Calculated properties

| compound | symmetry | case | experiment | functional | remark | result |
|---|---|---|---|---|---|---|
| CsAgTeCl6(11-20) | P312 | slab thickness = 10.4 Å | - | r²SCAN | - | EA 4.49 eV |
| cotunnite HfO2 | - | gadolinium on the hafnium site, doped with 12.5% gadolinium | undoped HfO2 (phase not stated): band gap 5.68 eV (approximate value) | HSE | - | computed largest spacing between adjacent energy levels near the Fermi level 4.575 eV; computed E_gap (HOMO-LUMO) 0.000 eV |
| Bi2InS4I | C2/m | antimony on the sulfur site (next to 1 Bi and 2 In), 1 out of 24 | - | GGA-PBEsol | doubtful: the moment doesn't fit the electron count, so bands are partly filled on this k-mesh | net spin magnetic moment per cell 0.500 μB; highest spin magnetic moment among all atomic sites 0.092 μB |
| Sn2GeSi3N8 | R3m | - | - | HSE | - | computed largest spacing between adjacent energy levels near the Fermi level 2.851 eV; computed E_gap (HOMO-LUMO) 2.851 eV |
| TaN | P63/mmc | - | TaN (ε, hexagonal, P-62m): band gap 0 eV (a metal, no gap) | HSE12s | - | computed energy gap 0.00 eV |
| ordered InP0.75Sb0.25 | Pmm2 | - | - | HISS | - | computed largest spacing between adjacent energy levels near the Fermi level 0.972 eV; computed E_gap (HOMO-LUMO) 0.972 eV |
| NbMo3S4Se4 | P-6m2 | neutral vacancy on the selenium sublattice (next to 3 Mo), simulation box of 36 atoms | - | r²SCAN | - | mean density of states in a window of roughly ±0.4 eV centred on EF 0.266 states/eV per atom |
| La3Bi2Se | - | (10-10)-oriented film, ca. 12 Å thick, in the ordered crystal's own setting | - | LDA | - | workfunction 3.40 eV |
| Fr2PtH2 | I4/mmm | cobalt on the platinum site, 1 out of 5 | - | HSE | doubtful: it includes the strain energy of another functional's geometry | substitution energy E_sub 2.24 eV |
| MnPdGa2 | P4/mmm | - | - | r²SCAN | - | mean density of states in a window of roughly ±0.2 eV centred on EF 0.457 states/eV per atom; average Fermi velocity 4.776 10⁵ m/s; spin polarisation near the Fermi level 21.34 %; highest spin magnetic moment among all atomic sites 3.047 μB |
| Ni9Si2Sb | P4/mmm | cobalt on the nickel site (site 2 of 4), doped with 11.1% cobalt | - | mBEEF | - | mean density of states in a window of roughly ±0.4 eV centred on EF 0.666 states/eV per atom |
| Y3Cu2Al | P4/mmm | - | - | HSE | - | computed energy gap 0.00 eV |
| SmRh | Pm-3m | - | - | r²SCAN | - | magnetization M 2.68 Bohr magnetons per atom |
| K2NaZnF6 | - | (110)-oriented film, ~9 Å thick, outermost F replaced by Cl | - | GGA-PBEsol | - | mean density of states in a window of roughly ±0.2 eV centred on EF 0.118 states/eV per atom |
| RhPt | R-3m | - | - | rMS-RPBEl | doubtful: it includes the strain energy of another functional's geometry | E_form -0.01 eV atom⁻¹ |
| Mg2CuTeO6 | P1 | neutral vacancy on the oxygen sublattice (site 5 of 6), relative to the pure elements, supercell of 30 atoms | - | r²SCAN | - | E_form 3.54 eV |